ordered LiTa<sub>0.5</sub>Nb<sub>0.5</sub>O<sub>3</sub> (No. 146) / WC (remark: doubtful: it includes the strain energy of another functional's geometry) / ΔE<sub>mix</sub> vs. R3c LiNbO<sub>3</sub> and R3c LiTaO<sub>3</sub> 2.385 meV atom⁻¹